DFT results

La2Pd5Ge2 (P4/mmm)
functional: r2SCAN
electrons per atom (filled shells, Ge 4s): 1.3
band centre from the Fermi level (filled shells, Ge 4s): -9.20 eV
electrons per atom (filled shells, Ge 4p): 2.9
band centre from the Fermi level (filled shells, Ge 4p): -3.18 eV

Ba2InIrO6 (C2/m)
functional: r2SCAN
electrons per atom (filled shells, Ba 5p): 5.9
band centre from the valence band top (filled shells, Ba 5p): -11.98 eV
electrons per atom (filled shells, In 5s): 0.5
band centre from the valence band top (filled shells, In 5s): -6.72 eV
electrons per atom (filled shells, In 5p): 0.7
band centre from the valence band top (filled shells, In 5p): -4.83 eV

Ca2Pd4AuSn3 (P-4m2)
functional: r2SCAN
electrons per atom (filled shells, Sn 5p): 3.0
band centre from the Fermi level (filled shells, Sn 5p): -3.01 eV

monoclinic K3Fe(CN)6 (P21/c)
functional: r2SCAN
electrons per atom (filled shells, K 3p): 6.0
band centre from the valence band top (filled shells, K 3p): -11.84 eV
electrons per atom (filled shells, Fe 3d): 6.6
band centre from the valence band top (filled shells, Fe 3d): -2.18 eV
electrons per atom (filled shells, C 2p): 2.5
band centre from the valence band top (filled shells, C 2p): -3.41 eV

Zr2Ni2AlSb (I-42d)
functional: r2SCAN
electrons per atom (filled shells, Zr 4d): 3.1
band centre from the valence band top (filled shells, Zr 4d): -1.89 eV
electrons per atom (filled shells, Ni 3d): 8.8
band centre from the valence band top (filled shells, Ni 3d): -1.96 eV
electrons per atom (filled shells, Al 3p): 2.5
band centre from the valence band top (filled shells, Al 3p): -1.67 eV

Sr3CuGe2 (Pnma)
functional: r2SCAN
electrons per atom (filled shells, Cu 3d): 9.8
band centre from the Fermi level (filled shells, Cu 3d): -2.77 eV
electrons per atom (filled shells, Ge 4s): 1.7
band centre from the Fermi level (filled shells, Ge 4s): -7.68 eV
electrons per atom (filled shells, Ge 4p): 4.0
band centre from the Fermi level (filled shells, Ge 4p): -1.18 eV

BaZnGa2Ge (Imm2)
functional: r2SCAN
electrons per atom (filled shells, Ga 4p): 2.5
band centre from the Fermi level (filled shells, Ga 4p): -3.38 eV
electrons per atom (filled shells, Ge 4s): 1.5
band centre from the Fermi level (filled shells, Ge 4s): -8.65 eV
electrons per atom (filled shells, Ge 4p): 3.4
band centre from the Fermi level (filled shells, Ge 4p): -2.92 eV

Ti3NbIn2 (Cmmm)
functional: r2SCAN
electrons per atom (filled shells, In 5p): 2.5
band centre from the Fermi level (filled shells, In 5p): -2.67 eV